Calculated properties

| crystal | symmetry | functional | dω/dP of the highest-frequency Γ-point mode [cm⁻¹ per GPa] | mode Grüneisen parameter of the highest-frequency zone-center phonon | pressure-induced shift rate of the highest-frequency Raman peak [cm⁻¹ per GPa] | minimum Grüneisen parameter of zone-center modes above 50 cm⁻¹ | bulk modulus B under hydrostatic conditions [GPa] | maximum phonon frequency ω<sub>max</sub> at the Gamma point (no NAC) [cm^-1] |
|---|---|---|---|---|---|---|---|---|
| Cr<sub>4</sub>ScLuSi<sub>4</sub> | P4/mmm, No. 123 | r²SCAN | 6.25 | 1.30 | 6.25 | 1.19 | 103 | 494 |